Computed values

[r²SCAN+rVV10] a-Ta3N5, one N2 molecule, min.-energy site, 1 cell, d(center–nearest atom) = 2.24 Å in pristine glass, min. contact d(N···Ta) = 2.20 Å (remark: not checked against measurements; a learned potential made the glass; bonds of the glass change; for the intact gas, which may also react with the glass): E_sol (vs. free gas, < 0 if bound) = 1.39 eV, zero-point energy correction to the solution energy = 0.08 eV
[RPBE on r²SCAN geometries] NbC in Fm-3m, Ta interstitial (remark: not checked against measurements; the ideal crystal is unstable in this method; it pushes an atom of Nb off its site): Ta defect formation energy (reference: elemental bulk Ta) = 9.79 eV
[r²SCAN] RuO2 in P42/mnm, interstitial F, most stable site, F next to 3 Ru and 4 O, host O displaced off the lattice sites, F taken from HF with release of H2 (remark: not checked against measurements; run without spin, though r2SCAN would give the crystal moments): solution energy without ZPE correction = 4.58 eV, E_sol (with ZPE) = 4.53 eV
[PBEsol on r²SCAN geometries] IrSi in Pnma, Pt interstitial (remark: not checked against measurements; it pushes an atom of Ir off its site): Pt defect formation energy (reference: elemental bulk Pt) = 1.84 eV
[RPBE on r²SCAN geometries] V2AlC in P6_3/mmc, Al-site Zr (remark: not checked against measurements): Zr impurity formation energy, referenced to bulk Zr and bulk Al = 1.00 eV
[PBEsol on r²SCAN geometries] added B atom in a-W50Si20N30, seeded in the largest open-volume sites and relaxed, site-averaged (remark: not checked against measurements; a learned potential made the glass; the glass settled further at some sites): solution energy with respect to elemental bulk B = -0.07 eV
[HSE06 on r²SCAN geometries] an extra La atom in amorphous SiOₓ with x = 1.75, charge +2, Fermi level at mid-gap, mean over cells' lowest sites (remark: not checked against measurements; the glass is a bond-switching model): solution energy relative to a free La atom = -3.06 eV
[r²SCAN+rVV10 on rescaled r²SCAN geometries] TiB2 in P6/mmm, N trapped at a vacancy of Ti, N next to 2 B, including the vacancy's formation, N taken from NH3 with release of H2, removed Ti referred to the pure element (remark: not checked against measurements): solution energy without ZPE correction = 8.97 eV, heat of solution with the ZPE correction calculated in r2SCAN = 8.54 eV
[RPBE on r²SCAN geometries] HfB2 in P6/mmm, Ag interstitial (remark: not checked against measurements; may not be converged with the cell's size; it pushes an atom of B off its site): Ag defect formation energy (reference: elemental bulk Ag) = 10.36 eV
[PBEsol on rescaled r²SCAN geometries] PtAl2 in Fm-3m, S bound to the Al vacancy, S neighbouring 4 Pt and 6 Al, vacancy creation included, S from H2S precursor giving off H2, Al removed to its elemental phase (remark: not checked against measurements): solution energy without ZPE correction = 1.47 eV, heat of solution with the ZPE correction calculated in r2SCAN = 1.37 eV
[PBEsol on r²SCAN geometries] NiSi2 in Fm-3m, Si-site La, rich limits from the elemental reference phases or the onset of spontaneous vacancy formation, neglecting secondary compound phases (remark: not checked against measurements): dissolution energy of La from bulk La (Ni-rich) = 2.31 eV, dissolution energy of La from bulk La (Si-rich) = 2.99 eV
[HSE06 on r²SCAN geometries] an extra Pt atom in amorphous Si3N4, charge +1, Fermi level at mid-gap, mean over cells' lowest sites (remark: not checked against measurements; a learned potential made the glass; the guest binds to a flaw of the glass in some cells): solution energy relative to a free Pt atom = -2.68 eV
[RPBE on r²SCAN geometries] TaN in P-6m2, Fe interstitial (remark: not checked against measurements): Fe defect formation energy (reference: elemental bulk Fe) = 6.75 eV
[optB86b-vdW on r²SCAN geometries] Mo3Si in Pm-3n, Fe on Si's site (remark: not checked against measurements): Fe impurity formation energy, referenced to bulk Fe and bulk Si = 1.53 eV
[RPBE on r²SCAN geometries] TiAl3 in I4/mmm, Ti-site Be (remark: not checked against measurements): Be impurity formation energy, referenced to bulk Be and bulk Ti = 2.88 eV
[RPBE on r²SCAN geometries] TiSi in Pnma, Li on Ti's site, rich limits set by the pure elements or spontaneous vacancies, ignoring other compounds (remark: not checked against measurements): dissolution energy of Li from bulk Li (Ti-rich) = 1.92 eV, dissolution energy of Li from bulk Li (Si-rich) = 0.44 eV
[optB86b-vdW on r²SCAN geometries] IrO2 in P4_2/mnm, Ir-site K (remark: not checked against measurements): K impurity formation energy, referenced to bulk K and bulk Ir = 2.27 eV
[optB86b-vdW on r²SCAN geometries] ZrB2 in P6/mmm, Ta interstitial (remark: not checked against measurements; may not be converged with the cell's size): Ta defect formation energy (reference: elemental bulk Ta) = 13.03 eV
[DD-PBE0 on r²SCAN geometries] added Fe atom in a-HfO2, charge state q = 0, lowest-energy site per supercell, averaged over supercells (remark: not checked against measurements; a learned potential made the glass; charge or spin leaves the guest in some cells; the glass settled further in some cells; this method may prefer other sites): solution energy relative to a free Fe atom = -1.35 eV
[r²SCAN] WN in Pm-3m, N-site Ge (remark: not checked against measurements): solution energy of Ge relative to bulk Ge and N2 = 4.97 eV
[HSE06 on r²SCAN geometries] an extra Ag atom in silicon-rich hydrogenated amorphous silicon nitride (SiN:H) with 13% H, charge +2, Fermi level at mid-gap, mean over cells' lowest sites (remark: not checked against measurements; the glass is a bond-switching model; charge or spin leaves the guest in some cells): solution energy relative to a free Ag atom = 1.13 eV
[DD-PBE0 on r²SCAN geometries] an extra Mo atom in hydrogenated amorphous silicon nitride (SiN:H) with 20% H, charge 0, mean over cells' lowest sites (remark: not checked against measurements; the glass is a bond-switching model; the glass settled further in some cells; this method may prefer other sites): solution energy relative to a free Mo atom = -2.61 eV
[r²SCAN on r²SCAN+rVV10 geometries] a-MgAl2O4, one H2O molecule, min.-energy site, 1 cell, d(center–nearest atom) = 1.96 Å in pristine glass, min. contact d(H···O) = 1.49 Å (remark: not checked against measurements; a learned potential made the glass; for the intact gas, which may also react with the glass): E_sol (vs. free gas, < 0 if bound) = -0.26 eV
[r²SCAN+rVV10 on r²SCAN geometries] added Cd atom in a-Si3N4, charge state q = 0, lowest-energy site per supercell, averaged over supercells (remark: not checked against measurements; a learned potential made the glass; the guest binds to a flaw of the glass in some cells): solution energy with respect to elemental bulk Cd = 0.97 eV, solution energy relative to a free Cd atom = -0.36 eV
[RPBE on r²SCAN geometries] W2N in I4_1/amd, Si interstitial (remark: not checked against measurements; the host's order may not be its lowest; a lower, disordered structure isn't counted): Si defect formation energy (reference: elemental bulk Si) = 3.94 eV
[PBEsol on r²SCAN geometries] Ti5Si3 in P6_3/mcm, Si-site Hf, rich limits from the elemental reference phases or the onset of spontaneous vacancy formation, neglecting secondary compound phases (remark: not checked against measurements): dissolution energy of Hf from bulk Hf (Ti-rich) = 1.81 eV, dissolution energy of Hf from bulk Hf (Si-rich) = 4.05 eV
[RPBE on r²SCAN geometries] an extra K atom in amorphous Ir45Ta55, relaxed from the largest voids, mean over sites (remark: not checked against measurements; a learned potential made the glass): solution energy with respect to elemental bulk K = 5.09 eV, solution energy at the transition state of the lowest-barrier hop (bulk K reference) = 7.27 eV
[optB86b-vdW on r²SCAN geometries] TaSi2 in P6_222, Ta-site vanadium, rich limits from the elemental reference phases or the onset of spontaneous vacancy formation, neglecting secondary compound phases (remark: not checked against measurements): dissolution energy of V from bulk V (Ta-rich) = 0.20 eV, dissolution energy of V from bulk V (Si-rich) = -1.17 eV
[optB86b-vdW on r²SCAN geometries] NbSi2 in P6_222, Nb-site Ag, rich limits from the elemental reference phases or the onset of spontaneous vacancy formation, neglecting secondary compound phases (remark: not checked against measurements): dissolution energy of Ag from bulk Ag (Nb-rich) = 3.65 eV, dissolution energy of Ag from bulk Ag (Si-rich) = 2.05 eV
[PBEsol on rescaled r²SCAN geometries] VSi2 in P6_222, Br bound to the V vacancy, 4 V and 8 Si neighbouring Br, after migration of one Si from its own sublattice to that of V, energy to create the vacancy included, Br supplied by HBr liberating H2, V removed to a pure V reservoir (remark: not checked against measurements): solution energy without ZPE correction = 7.05 eV, heat of solution with the ZPE correction calculated in r2SCAN = 7.06 eV
[r²SCAN] CuAl2 in I4/mcm, Sb on Al's site, rich limits set by the pure elements or spontaneous vacancies, ignoring other compounds (remark: not checked against measurements): dissolution energy of Sb from bulk Sb (Cu-rich) = 0.72 eV, dissolution energy of Sb from bulk Sb (Al-rich) = 0.96 eV
[optB86b-vdW on r²SCAN geometries] Mo3Al in Pm-3n, Pd on Al's site, rich limits set by the pure elements or spontaneous vacancies, ignoring other compounds (remark: not checked against measurements): dissolution energy of Pd from bulk Pd (Mo-rich) = 0.34 eV, dissolution energy of Pd from bulk Pd (Al-rich) = 1.25 eV